Relaxed structures from a DFT study of Be on Ga's site at the Ga core of the 90° Shockley partial in GaSb (F-43m)

They can include metastable forms and reference structures, such as a clean host or a free molecule. Learned potentials proposed many of the starting structures, and made any amorphous part.

The defect in the dipole's cell (BeGa287Sb288, charge -1), relaxed in r2SCAN:
576
Lattice="21.2393 -21.3152 0.0118 23.7565 21.3152 -0.032 0 0 17.3492" pbc="T T T"
Sb 22.125 -18.209 0.013
Ga 24.604 -17.314 0.011
Sb 24.493 -14.656 0.008
Sb 16.975 -14.633 0.01
Ga 19.487 -13.747 0.013
Ga 26.961 -13.726 0.001
Sb 11.882 -11.087 0.021
Sb 19.444 -11.085 0.009
Sb 26.922 -11.082 -0.001
Ga 21.954 -10.206 0.006
Sb 29.426 -7.567 -0.005
Sb 21.982 -7.545 0.007
Ga 24.489 -6.657 0.002
Ga 31.917 -6.704 0.016
Ga 9.31 -6.551 0.018
Ga 16.971 -6.636 0
Sb 31.965 -4.052 0.015
Sb 24.605 -3.996 0.002
Sb 9.379 -3.891 0.013
Ga 4.161 -3.107 0.018
Ga 19.633 -3.111 0
Ga 27.116 -3.098 -0.006
Sb 20.001 -0.463 0
Ga 1.237 0.447 0.036
Sb 22.848 3.102 -0.003
Sb 38.352 3.066 0.005
Sb 15.513 3.224 -0.002
Ga 25.372 4.012 -0.004
Ga 40.85 4.022 -0.01
Ga 17.987 4.05 0
Sb 33.098 6.61 0.023
Sb 18.063 6.684 0.004
Sb 25.498 6.669 -0.002
Ga 35.629 7.535 -0.006
Ga 20.546 7.563 -0.003
Ga 28.021 7.555 0.002
Sb 13.125 10.179 -0.018
Sb 20.573 10.21 0.001
Sb 28.068 10.219 -0.001
Ga 15.607 11.044 0.025
Ga 23.059 11.109 -0.008
Ga 30.586 11.116 0.012
Sb 23.024 13.765 -0.01
Sb 30.573 13.785 -0.004
Ga 18.054 14.574 -0.015
Ga 25.517 14.658 -0.012
Sb 25.417 17.315 -0.019
Ga 20.405 18.183 -0.016
Sb 3.777 -0.451 0.099
Ga 8.659 0.401 0.072
Ga 33.072 3.916 0.069
Sb 15.583 13.681 0.067
Ga 34.465 -3.261 0.188
Ga 14.925 0.666 0.335
Sb 34.984 -0.681 0.694
Ga 12.62 0.621 1.305
Sb 13.143 -3.812 1.878
Sb 37.623 -0.654 1.919
Sb 11.874 3.128 2.017
Sb 30.627 -11.104 2.144
Ga 13.169 -6.488 2.085
Ga 15.775 -3.064 2.128
Sb 31.101 -0.497 2.122
Ga 26.272 0.46 2.093
Ga 42.516 0.473 2.14
Ga 7.043 4.041 2.114
Ga 14.279 4.131 2.131
Ga 9.419 7.583 2.095
Ga 24.127 18.193 2.147
Sb 18.392 -18.19 2.179
Ga 20.884 -17.293 2.182
Sb 20.755 -14.641 2.177
Sb 28.194 -14.633 2.151
Ga 15.659 -13.786 2.18
Ga 23.25 -13.758 2.173
Sb 15.65 -11.098 2.169
Sb 23.203 -11.102 2.17
Ga 33.126 -10.291 2.159
Ga 18.175 -10.201 2.18
Ga 25.693 -10.207 2.171
Ga 10.625 -10.144 2.192
Sb 33.113 -7.664 2.165
Sb 25.714 -7.554 2.169
Sb 10.64 -7.451 2.168
Sb 18.206 -7.529 2.184
Ga 20.734 -6.658 2.177
Ga 28.208 -6.675 2.161
Sb 5.487 -3.962 2.187
Sb 20.855 -3.994 2.18
Sb 28.3 -4.018 2.162
Ga 38.004 -3.269 2.168
Ga 30.794 -3.155 2.187
Ga 23.382 -3.096 2.166
Ga 8.014 -3.035 2.179
Sb 16.394 -0.449 2.233
Sb 23.721 -0.445 2.15
Ga 5.102 0.449 2.246
Ga 18.881 0.437 2.197
Sb 4.603 3.094 2.168
Sb 19.141 3.095 2.171
Sb 26.632 3.107 2.152
Ga 36.936 3.866 2.167
Ga 21.635 3.997 2.168
Ga 29.203 3.971 2.16
Sb 29.295 6.646 2.162
Sb 36.885 6.575 2.156
Sb 14.347 6.744 2.167
Sb 21.759 6.654 2.166
Ga 31.84 7.514 2.205
Ga 16.84 7.554 2.174
Ga 24.257 7.563 2.166
Sb 16.852 10.188 2.188
Sb 24.304 10.222 2.165
Sb 31.872 10.208 2.177
Ga 19.327 11.085 2.17
Ga 26.809 11.12 2.164
Sb 19.29 13.732 2.169
Sb 26.792 13.782 2.16
Ga 21.764 14.636 2.16
Ga 29.302 14.69 2.162
Sb 21.656 17.289 2.15
Sb 23.777 20.852 2.159
Ga 35.587 -6.816 2.276
Sb 34.287 3.013 2.292
Sb 35.561 -4.185 2.376
Sb 7.69 -0.37 2.403
Ga 33.547 0.447 2.61
Sb 12.67 -0.389 3.859
Ga 12.103 -2.998 4.177
Sb 41.23 -0.463 4.245
Ga 29.868 0.45 4.242
Ga 38.656 0.454 4.202
Ga 10.677 4.094 4.212
Sb 10.656 6.725 4.249
Sb 22.134 -18.205 4.349
Ga 24.613 -17.309 4.349
Sb 24.485 -14.659 4.342
Sb 16.972 -14.648 4.342
Ga 19.486 -13.759 4.343
Ga 26.965 -13.774 4.334
Sb 19.447 -11.098 4.341
Sb 26.909 -11.127 4.334
Ga 29.389 -10.256 4.319
Ga 21.957 -10.216 4.339
Ga 14.392 -10.14 4.325
Sb 21.987 -7.556 4.338
Sb 29.38 -7.623 4.329
Sb 14.402 -7.447 4.288
Ga 31.88 -6.851 4.333
Ga 24.489 -6.659 4.335
Ga 9.397 -6.49 4.348
Sb 31.88 -4.233 4.33
Sb 24.604 -4.002 4.33
Sb 17.023 -3.928 4.342
Sb 9.422 -3.783 4.348
Ga 4.135 -3.119 4.34
Ga 19.599 -3.087 4.342
Ga 27.108 -3.108 4.327
Sb 3.767 -0.46 4.348
Sb 27.38 -0.453 4.303
Ga 1.258 0.456 4.327
Sb 15.434 3.093 4.275
Sb 22.863 3.103 4.332
Sb 38.321 3.098 4.32
Sb 8.209 3.218 4.323
Ga 17.917 3.98 4.333
Ga 25.388 4.007 4.323
Ga 40.846 4.008 4.307
Sb 18.033 6.634 4.34
Sb 25.513 6.671 4.327
Ga 20.52 7.53 4.333
Ga 35.63 7.517 4.335
Ga 13.127 7.593 4.334
Ga 28.036 7.565 4.326
Sb 13.118 10.217 4.34
Sb 20.559 10.183 4.333
Sb 28.089 10.238 4.327
Ga 23.045 11.093 4.333
Ga 30.613 11.152 4.335
Sb 23.013 13.75 4.33
Sb 30.626 13.838 4.325
Ga 18.053 14.596 4.347
Ga 25.505 14.643 4.325
Sb 25.399 17.299 4.315
Ga 20.412 18.2 4.314
Sb 11.883 -11.099 4.352
Ga 16.95 -6.599 4.351
Sb 39.219 -4.071 4.362
Sb 19.978 -0.441 4.418
Ga 15.148 0.421 4.383
Ga 22.528 0.451 4.357
Sb 30.432 3.066 4.357
Sb 33.092 6.598 4.405
Ga 15.618 11.029 4.366
Sb 15.603 13.657 4.407
Ga 34.289 -3.288 4.542
Ga 33.055 3.903 4.466
Ga 8.791 0.647 4.681
Sb 33.801 -0.694 5.065
Ga 11.075 0.635 5.685
Sb 31.149 -0.669 6.261
Sb 37.666 -0.502 6.434
Ga 42.498 0.457 6.42
Sb 11.818 3.13 6.366
Ga 9.431 7.566 6.439
Sb 18.364 -18.203 6.513
Ga 20.865 -17.309 6.517
Sb 20.743 -14.652 6.517
Sb 28.191 -14.62 6.52
Ga 23.241 -13.77 6.514
Ga 15.706 -13.734 6.509
Sb 15.673 -11.064 6.49
Sb 23.191 -11.113 6.512
Sb 30.632 -11.11 6.485
Ga 33.117 -10.256 6.52
Ga 10.626 -10.16 6.522
Ga 18.196 -10.192 6.507
Ga 25.682 -10.224 6.501
Sb 25.696 -7.573 6.506
Sb 33.108 -7.628 6.53
Sb 10.636 -7.467 6.519
Sb 18.226 -7.531 6.499
Ga 20.75 -6.656 6.504
Ga 28.189 -6.713 6.501
Ga 13.173 -6.548 6.489
Sb 28.25 -4.068 6.503
Sb 5.436 -4.003 6.508
Sb 20.867 -3.998 6.495
Sb 13.212 -3.859 6.466
Ga 30.74 -3.271 6.479
Ga 37.963 -3.168 6.51
Ga 7.935 -3.056 6.497
Ga 23.395 -3.102 6.5
Ga 15.805 -3.012 6.548
Sb 23.746 -0.454 6.513
Ga 26.253 0.478 6.493
Sb 4.6 3.109 6.51
Sb 19.119 3.088 6.506
Sb 26.613 3.121 6.503
Ga 14.301 3.995 6.46
Ga 21.629 3.985 6.497
Ga 29.164 4.008 6.496
Ga 37.042 3.994 6.527
Ga 7.048 4.059 6.519
Sb 14.328 6.647 6.482
Sb 21.754 6.647 6.501
Sb 29.279 6.672 6.505
Sb 36.952 6.662 6.502
Ga 16.813 7.52 6.509
Ga 24.256 7.547 6.496
Ga 31.817 7.55 6.541
Sb 16.841 10.163 6.532
Sb 24.3 10.207 6.498
Sb 31.861 10.23 6.514
Ga 19.323 11.057 6.502
Ga 26.806 11.098 6.496
Sb 19.299 13.703 6.5
Sb 26.778 13.76 6.492
Ga 21.764 14.643 6.496
Ga 29.286 14.654 6.489
Sb 21.662 17.302 6.487
Ga 24.137 18.206 6.484
Sb 23.806 20.869 6.463
Ga 35.595 -6.804 6.58
Sb 35.567 -4.173 6.648
Sb 7.342 -0.44 6.613
Ga 4.863 0.446 6.557
Ga 18.665 0.445 6.58
Sb 34.521 3.065 6.636
Sb 16.064 -0.351 6.734
Ga 35.238 0.492 6.944
Sb 11.075 -0.416 8.201
Ga 30.132 0.452 8.544
Sb 14.444 -7.511 8.639
Ga 11.718 -3.008 8.551
Sb 27.546 -0.457 8.595
Sb 41.389 -0.466 8.626
Ga 38.905 0.438 8.554
Sb 30.47 3.094 8.636
Ga 10.69 4.077 8.556
Sb 10.648 6.705 8.607
Ga 13.132 7.549 8.647
Sb 22.125 -18.209 8.688
Ga 24.603 -17.314 8.687
Sb 24.492 -14.656 8.683
Sb 16.975 -14.632 8.685
Ga 19.487 -13.747 8.688
Ga 26.96 -13.725 8.678
Sb 11.882 -11.091 8.695
Sb 19.444 -11.085 8.684
Sb 26.922 -11.082 8.674
Ga 14.407 -10.187 8.668
Ga 21.955 -10.205 8.68
Ga 29.414 -10.215 8.654
Sb 29.426 -7.568 8.67
Sb 21.982 -7.545 8.681
Ga 24.49 -6.657 8.677
Ga 31.917 -6.704 8.691
Ga 9.31 -6.618 8.692
Ga 16.983 -6.644 8.674
Sb 31.964 -4.053 8.69
Sb 39.211 -4.1 8.654
Sb 9.216 -3.955 8.692
Sb 17.099 -3.983 8.668
Sb 24.603 -3.995 8.676
Ga 4.156 -3.104 8.693
Ga 19.648 -3.11 8.674
Ga 27.114 -3.098 8.668
Sb 20.004 -0.462 8.675
Ga 1.236 0.447 8.711
Ga 22.516 0.455 8.658
Sb 8.271 3.099 8.659
Sb 22.849 3.102 8.671
Sb 38.353 3.066 8.68
Sb 15.512 3.227 8.673
Ga 33.072 3.915 8.744
Ga 25.372 4.011 8.671
Ga 40.85 4.023 8.665
Ga 17.989 4.05 8.675
Sb 33.097 6.608 8.698
Sb 18.063 6.684 8.679
Sb 25.497 6.668 8.672
Ga 35.629 7.53 8.669
Ga 20.546 7.563 8.671
Ga 28.019 7.551 8.677
Sb 13.124 10.178 8.657
Sb 20.573 10.21 8.676
Sb 28.063 10.214 8.673
Ga 15.607 11.043 8.699
Ga 23.059 11.109 8.667
Ga 30.582 11.102 8.687
Sb 15.583 13.681 8.741
Sb 23.025 13.765 8.665
Sb 30.559 13.77 8.67
Ga 18.054 14.574 8.659
Ga 25.518 14.657 8.663
Sb 25.414 17.315 8.656
Ga 20.408 18.183 8.658
Sb 3.779 -0.449 8.775
Ga 8.603 0.419 8.756
Ga 34.465 -3.261 8.862
Ga 14.942 0.666 9.016
Sb 34.984 -0.681 9.368
Ga 12.656 0.649 10.025
Sb 37.623 -0.654 10.594
Sb 13.224 -3.855 10.692
Sb 11.878 3.145 10.698
Sb 28.193 -14.63 10.829
Ga 23.25 -13.758 10.849
Sb 23.202 -11.102 10.845
Sb 30.628 -11.107 10.819
Ga 33.126 -10.291 10.834
Ga 25.692 -10.207 10.846
Sb 33.113 -7.664 10.839
Sb 25.714 -7.554 10.844
Ga 28.208 -6.675 10.836
Ga 13.178 -6.542 10.772
Sb 28.299 -4.018 10.837
Ga 38.005 -3.269 10.842
Ga 15.852 -3.051 10.82
Ga 23.382 -3.096 10.843
Sb 31.101 -0.497 10.796
Sb 23.722 -0.445 10.825
Ga 26.272 0.46 10.768
Ga 42.517 0.473 10.815
Sb 4.601 3.095 10.846
Sb 19.143 3.099 10.847
Sb 26.632 3.107 10.827
Ga 36.936 3.865 10.842
Ga 7.04 4.044 10.8
Ga 21.638 3.999 10.843
Ga 29.203 3.97 10.835
Ga 14.287 4.14 10.809
Sb 29.294 6.645 10.837
Sb 36.886 6.574 10.831
Sb 21.76 6.655 10.841
Sb 14.35 6.751 10.843
Ga 9.421 7.579 10.774
Ga 16.844 7.557 10.849
Ga 24.257 7.563 10.841
Sb 24.303 10.222 10.84
Ga 19.329 11.086 10.845
Ga 26.809 11.118 10.84
Sb 19.291 13.733 10.844
Sb 26.79 13.781 10.836
Ga 21.765 14.636 10.835
Ga 29.301 14.684 10.845
Sb 21.658 17.289 10.826
Ga 24.129 18.194 10.825
Sb 23.778 20.853 10.835
Sb 18.392 -18.19 10.854
Ga 20.884 -17.294 10.858
Sb 20.755 -14.641 10.852
Ga 15.659 -13.786 10.856
Sb 15.649 -11.097 10.85
Ga 10.625 -10.154 10.869
Ga 18.176 -10.203 10.856
Sb 10.637 -7.459 10.859
Sb 18.208 -7.531 10.863
Ga 20.736 -6.657 10.853
Sb 5.464 -3.967 10.871
Sb 20.854 -3.993 10.862
Ga 30.794 -3.156 10.861
Ga 7.976 -3.026 10.914
Sb 16.406 -0.434 10.92
Ga 18.895 0.442 10.877
Ga 5.096 0.45 10.929
Ga 31.84 7.511 10.88
Sb 16.853 10.19 10.863
Sb 31.87 10.205 10.854
Ga 35.587 -6.817 10.95
Sb 35.561 -4.185 11.05
Sb 34.287 3.012 10.966
Sb 7.687 -0.362 11.099
Ga 33.547 0.447 11.284
Sb 12.657 -0.387 12.559
Ga 12.107 -2.992 12.948
Sb 41.23 -0.463 12.92
Ga 29.868 0.45 12.917
Ga 38.656 0.454 12.877
Ga 10.681 4.087 12.905
Sb 10.658 6.72 12.928
Sb 22.134 -18.205 13.025
Ga 24.613 -17.309 13.028
Sb 24.485 -14.659 13.018
Sb 16.972 -14.647 13.018
Ga 19.485 -13.759 13.018
Ga 26.965 -13.774 13.013
Sb 11.882 -11.099 13.032
Sb 19.447 -11.098 13.017
Sb 26.909 -11.127 13.01
Ga 29.39 -10.257 12.994
Ga 21.956 -10.216 13.014
Ga 14.392 -10.139 13.009
Sb 21.987 -7.556 13.014
Sb 29.381 -7.623 13.004
Sb 14.401 -7.445 12.992
Ga 31.88 -6.851 13.007
Ga 24.489 -6.659 13.01
Ga 16.95 -6.6 13.028
Ga 9.398 -6.489 13.042
Sb 31.88 -4.233 13.004
Sb 39.219 -4.071 13.036
Sb 24.604 -4.002 13.006
Sb 9.423 -3.783 13.043
Ga 4.134 -3.119 13.036
Ga 19.599 -3.088 13.028
Ga 27.108 -3.108 13.002
Sb 3.766 -0.46 13.031
Sb 27.38 -0.453 12.978
Ga 1.258 0.456 13.004
Ga 22.531 0.451 13.034
Sb 15.433 3.093 12.953
Sb 22.863 3.103 13.008
Sb 30.432 3.066 13.032
Sb 38.321 3.098 12.995
Sb 8.213 3.21 13.001
Ga 17.916 3.979 13.01
Ga 25.388 4.007 12.998
Ga 40.846 4.008 12.982
Sb 18.033 6.634 13.015
Sb 25.513 6.671 13.002
Ga 20.52 7.53 13.008
Ga 35.63 7.517 13.011
Ga 13.127 7.593 13.011
Ga 28.036 7.565 13.001
Sb 13.118 10.217 13.015
Sb 20.559 10.183 13.008
Sb 28.089 10.238 13.002
Ga 15.618 11.029 13.041
Ga 23.045 11.093 13.009
Ga 30.613 11.151 13.013
Sb 23.013 13.75 13.005
Sb 30.627 13.838 13.006
Ga 18.053 14.596 13.022
Ga 25.504 14.643 13.002
Sb 25.398 17.299 12.996
Ga 20.412 18.2 12.989
Sb 17.023 -3.929 13.053
Sb 19.982 -0.442 13.098
Ga 15.141 0.419 13.07
Ga 33.055 3.903 13.141
Sb 33.092 6.599 13.082
Sb 15.603 13.657 13.081
Ga 34.29 -3.288 13.216
Ga 8.815 0.643 13.384
Sb 33.801 -0.694 13.74
Ga 11.084 0.6 14.441
Sb 31.149 -0.669 14.936
Sb 37.666 -0.502 15.109
Ga 42.497 0.457 15.095
Sb 11.821 3.114 15.052
Ga 14.298 3.995 15.139
Ga 9.431 7.567 15.114
Sb 23.805 20.868 15.139
Sb 18.364 -18.203 15.188
Ga 20.864 -17.309 15.192
Sb 20.743 -14.652 15.192
Sb 28.193 -14.624 15.196
Ga 23.24 -13.77 15.19
Ga 15.706 -13.734 15.185
Sb 15.673 -11.064 15.17
Sb 23.191 -11.113 15.187
Sb 30.632 -11.109 15.16
Ga 33.117 -10.255 15.195
Ga 18.196 -10.19 15.183
Ga 25.681 -10.223 15.176
Ga 10.625 -10.147 15.199
Sb 25.696 -7.573 15.18
Sb 33.109 -7.628 15.204
Sb 10.64 -7.456 15.21
Sb 18.224 -7.529 15.179
Ga 20.749 -6.657 15.18
Ga 28.189 -6.712 15.175
Ga 13.164 -6.488 15.176
Sb 28.251 -4.068 15.177
Sb 5.458 -3.999 15.192
Sb 20.869 -3.999 15.177
Ga 30.74 -3.271 15.153
Ga 37.963 -3.168 15.184
Ga 7.969 -3.063 15.228
Ga 23.396 -3.102 15.177
Ga 15.737 -3.023 15.239
Sb 23.747 -0.453 15.19
Ga 4.872 0.445 15.236
Ga 26.254 0.478 15.168
Sb 4.604 3.108 15.186
Sb 19.118 3.085 15.182
Sb 26.613 3.122 15.178
Ga 21.627 3.984 15.172
Ga 29.164 4.009 15.171
Ga 37.042 3.995 15.202
Ga 7.056 4.054 15.199
Sb 14.328 6.646 15.158
Sb 21.753 6.646 15.176
Sb 29.28 6.673 15.18
Sb 36.952 6.663 15.177
Ga 16.812 7.52 15.184
Ga 24.256 7.547 15.171
Ga 31.817 7.554 15.216
Sb 16.841 10.163 15.207
Sb 24.3 10.207 15.173
Sb 31.863 10.234 15.191
Ga 19.323 11.057 15.177
Ga 26.806 11.1 15.172
Sb 19.299 13.703 15.174
Sb 26.78 13.761 15.168
Ga 21.763 14.643 15.171
Ga 29.286 14.659 15.171
Sb 21.66 17.302 15.163
Ga 24.134 18.205 15.163
Ga 35.595 -6.804 15.254
Sb 35.567 -4.173 15.323
Sb 13.129 -3.805 15.279
Sb 7.346 -0.447 15.299
Ga 18.658 0.442 15.256
Sb 34.521 3.066 15.311
Sb 16.06 -0.361 15.414
Ga 35.238 0.493 15.619
Sb 11.08 -0.578 16.886
Be 11.71 -3.012 17.212
Ga 38.904 0.438 17.229
Ga 30.132 0.452 17.219
Ga 10.692 4.08 17.231
Ga 14.404 -10.174 17.342
Ga 29.413 -10.213 17.328
Sb 14.433 -7.499 17.313
Sb 39.209 -4.101 17.329
Sb 17.081 -3.976 17.343
Sb 27.547 -0.456 17.27
Sb 41.388 -0.466 17.301
Ga 22.513 0.454 17.333
Sb 8.283 3.084 17.331
Sb 30.47 3.095 17.311
Sb 10.649 6.707 17.282
Ga 13.132 7.55 17.322
